The (100) surface plane of CaMnRuGe2 (calcium manganese ruthenium germanide) (I-4m2, No. 119) (4.0 Å slab) was studied in r2SCAN, where its work function equals 3.79 eV. A (110) film of MgScGa (about 9 Å thick, with La for the outermost Sc) was studied in PBEsol, where its work function equals 3.13 eV.